Simulation summary

With r2SCAN+rVV10, we obtain for the band of the Ru-C stretch of CH bonded to two C and Ru (one mode per cell) at the reacting site after the step RuCp2 → C10H9Ru* + H* (RuCp2 dissociates at a C-H bond of a ring) on bare ruthenium (0001) substrate (1.0 nm² supercell) (remark: such values missed their lab check in r2SCAN+rVV10; the product may have lower forms) a harmonic wavenumber of 369 cm-1 and a harmonic wavenumber with D in place of H of 354 cm-1.
With RPBE, we obtain for a chlorine-on-sulfur substitution complexed with an interstitial hydrogen atom (Cl_S–H_i) in tungstenite (WS2) (#194) (2H polytype, at the measured lattice, charge 0, Cs symmetry, local vibrational mode: the 2nd highest of 6, a bend or wag of H across its bonds to W and Cl) a harmonic wavenumber of 734 cm-1.
With rev-vdW-DF2, we obtain for the band of the skeletal bend at N bonded to two C and Hf (mixed with the Hf-N stretch of N bonded to two C and Hf; one mode per cell) at the reacting site after the step Hf-O-H* + Hf(NMe2)4 → Hf-O-Hf(NMe2)3* + HNMe2 (earlier: HfCl4 binds at O-H and loses Cl as HCl, then H2O replaces the grafted group's Cl with OH, releasing HCl (three times)) on (101) surface of α-cristobalite SiO2 with 4.9 Q³ silanols/nm² (1.6 nm² supercell) (remark: such values missed their lab check in r2SCAN+rVV10; the product may have lower forms) a harmonic wavenumber of 471 cm-1.
With rev-vdW-DF2, we obtain for the band of the skeletal bend at Hf bonded to six O (mixed with the In-O stretch of O bonded to two Hf and In; symmetric Hf-O stretch of O bonded to two Hf and In; one mode per cell) at the reacting site after the step O-H* + InMe3 → O-InMe2* + CH4 on OH-covered monoclinic HfO2(-111) (2.3 terminal OH nm⁻², 2.3 bridging OH nm⁻²) (1.3 nm² supercell) (remark: such values missed their lab check in r2SCAN+rVV10; the product may have lower forms) a harmonic wavenumber of 592 cm-1.
Calculations on the band of the antisymmetric deformation of CH3 bonded to Si (mixed with the antisymmetric deformation of CH3 bonded to N; umbrella of CH3 bonded to N; 5 modes per cell) at the reacting site after the step SiMe3* → SiMe2* + Me* (earlier: SiMe3(NMe2) dissociates at its bond to NMe2) on bare iridium (111) substrate (1.0 nm² supercell) with r2SCAN+rVV10 (remark: such values missed their lab check in r2SCAN+rVV10; the product may have lower forms) yield a harmonic wavenumber (intensity-weighted mean) of 1416 cm-1 and a harmonic wavenumber with D in place of H of 1023 cm-1.
Calculations on the band of the symmetric Mo-C stretch of CH bonded to two C and two Mo (mixed with the Mo-C stretch of CH bonded to two C and Mo; skeletal bend at CH bonded to two C and two Mo; one mode per cell) at the reacting site after the step RuCp2 → Ru(C5H5)* + C5H5* on bare molybdenum (110) substrate (1.1 nm² supercell) with DFT (PBEsol) (remark: such values missed their lab check in r2SCAN+rVV10; the product may have lower forms) yield a harmonic wavenumber of 371 cm-1.
With rev-vdW-DF2, we obtain for the band of the bend of OH bonded to Si (mixed with the Si-O stretch of OH bonded to Si; one mode per cell) at the reacting site after the step H2O(g) → OH* + H* (at the two atoms of one dimer (bare Si and bare Ge)) on clean Si(001)-2×1 (2.4 nm² cell) (remark: the product may have lower forms) a harmonic wavenumber of 774 cm-1.
Calculations on Al on Ti's site next to interstitial H in tetragonal SrTiO3 (I4/mcm) (charge 0, C1 but nearly Cs symmetry, local vibrational mode: the 2nd highest of 3, a bend or wag of H across its bond to O) with RPBE at r2SCAN's lattice (remark: the perfect host has unstable modes in r2SCAN) yield a harmonic wavenumber of 967 cm-1.
Calculations on the band of the O-H stretch of hydrogen-bonded OH bonded to two Al (the lower in wavenumber of 2 such; one mode per cell) at the reacting site after the step O-H* + SiPh(OMe)3 → O-SiPh(OMe)2* + MeOH on α-Al2O3(0001) (hydroxylated, bridging OH: 15.3 nm⁻²) (1.4 nm² supercell) with r2SCAN+rVV10 (remark: such values missed their lab check in r2SCAN+rVV10; the product may have lower forms) yield a harmonic wavenumber of 3610 cm-1 and a harmonic wavenumber with D in place of H of 2629 cm-1.
Calculations on an iron-on-gallium substitution complexed with the nitrogen self-interstitial (Fe_Ga–N_i) in wurtzite GaN (charge 0, Cs symmetry, local vibrational mode: the highest of 4, mainly a stretch of N-N) with PBEsol at r2SCAN's lattice yield a harmonic wavenumber of 1280 cm-1.
Calculations on the band of the symmetric Rh-C stretch of C bonded to O and three Rh (mixed with the motion of the slab's own bonds; one mode per cell) at the reacting site after the step Ni(CO)4 → Ni(CO)3* + CO* on bare rhodium (111) substrate (1.0 nm² supercell) with DFT (PBEsol) (remark: such values missed their lab check in r2SCAN+rVV10; the product may have lower forms) yield a harmonic wavenumber of 389 cm-1.
Calculations on a chlorine-on-selenium substitution complexed with a nitrogen-on-selenium substitution (Cl_Se–N_Se) in zinc-blende ZnSe (charge 0, Cs symmetry, local vibrational mode: the 2nd highest of 4) with HSE06 at r2SCAN's lattice yield a harmonic wavenumber (64-site cell, one k-point) of 559 cm-1.
Calculations on the beryllium vacancy complexed with an interstitial hydrogen atom (V_Be–H_i) in wurtzite BeO (#186) (charge -1, Cs symmetry, local vibrational mode: the highest of 3, mainly a stretch of O-H) with PBEsol at r2SCAN's lattice yield a harmonic wavenumber of 2978 cm-1.
With HSE06 at r2SCAN's lattice, we obtain for a carbon-on-arsenic substitution complexed with the boron vacancy (C_As–V_B) in cubic BAs (charge -1, C3v symmetry, local vibrational mode: the 3rd highest of 5, mostly of atoms other than the defect's C, in a phonon gap) (remark: its lab check passed, but had no case like this; the ground state's spin is unsure; another spin is lower in r2SCAN) a harmonic wavenumber (64-site cell, one k-point) of 551 cm-1.
With RPBE at r2SCAN's lattice, we obtain for a calcium-on-aluminum substitution complexed with a silicon-on-aluminum substitution (Ca_Al–Si_Al) in wurtzite AlN (#186) (charge 0, C1 symmetry, local vibrational mode: the only one, mainly a stretch of N-Si) (remark: may lie within the host's longitudinal optical band) a harmonic wavenumber of 913 cm-1.
With DFT (PBEsol), we obtain for the band of the rock of CH3 bonded to N (mixed with the rock of CH3 bonded to C; the lower in wavenumber of 2 such; 6 modes per cell) at the reacting site after the step Si-H* + Hf(NEtMe)4 → Si-Hf(NEtMe)3* + HNEtMe on Si0.5Ge0.5(100)-(2×1) with the single dangling bond of every dimer atom passivated by H (1.2 nm² supercell) (remark: one random arrangement of the alloy; the product may have lower forms) a harmonic wavenumber (intensity-weighted mean) of 1065 cm-1.